Simulation summary

GFN1-xTB (tight binding) predicts that Al2Ga4P3As3 (P1) (-3% uniaxial strain along [010], other dimensions held) has a total energy per atom referenced to zero strain of 7.103 meV per atom and a σ$_{uniaxial}$ (tensile > 0) of -3.592 GPa.

PET-OMat-S (machine-learned potential) predicts that C11b NbSi$_{2}$ (biaxially strained by +1% in the (001) plane, cell otherwise fixed) has a total energy per atom referenced to zero strain of 3.391 meV per atom and a half-trace of the in-plane stress tensor (compression negative) of 3.573 GPa.

PBE gives ZrNbTi$_{2}$O$_{8}$ (C222, No. 21) ((010) biaxial strain, ε = +2.4%) a total energy per atom referenced to zero strain of 10.88 meV per atom and a half-trace of the in-plane stress tensor (compression negative) of 5.970 GPa.

PET-OMAD-S (machine-learned potential) predicts that phenacite-type Ge$_{3}$N$_{4}$ (under uniaxial strain of +2.25% in the [1$\bar{1}$00] direction) has a total energy per atom referenced to zero strain of 4.019 meV per atom and a σ$_{uniaxial}$ (tensile > 0) of 4.728 GPa.